Simulation summary

ωB97M-V/SMD//B3LYP-D4 with no outer waters predicts that aqueous [Fe(NO3)(H2O)5]²⁺ (pentagonal bipyramidal, sextet, ligand bound by 2 O; ligand, in any protonation state: nitrate) has a lowest Wiberg bond order from Fe to the ligand's O of 0.24, a highest Wiberg bond order from Fe to the ligand's O of 0.25, a smallest Wiberg bond order among the Fe–OH2 bonds of 0.21 and a WBI_max(Fe–OH₂) of 0.26.